| crystal | symmetry | system | theory | remark | electronic DOS in a window of about ±0.4 eV centered on the Fermi energy [states/eV per atom] |
|---|---|---|---|---|---|
| TiPt7Si5Ge3 | Pm | +2.25% uniaxial strain along [100] | LAK | - | 0.371 |
| hafnium tungsten oxide Hf₃WO₈ | Pmmm | (001) biaxial strain, ε = +1% | WC | doubtful: the average over energy may be far from the value at the Fermi level itself, and can even change the other way | 0.400 |